Simulation summary

LiMgPt2 (space group Fm-3m), (331) surface by DFT (r2SCAN) => surface energy 1.6 J/m2
Ca2Rh2Zn intermetallic (space group Immm) by DFT (r2SCAN) => density 5.83 g/cm³, energy above competing phases -13 meV/atom, cohesive energy 3.79 eV/atom, states at Fermi level 0.45 per eV per atom
radium phosphide Ra2P (space group P-3m1) by r2SCAN+D4 => volume 55 Å³/atom
TaGeSb (space group P4/nmm) by DFT (r2SCAN) => net moment 0.0 μB/atom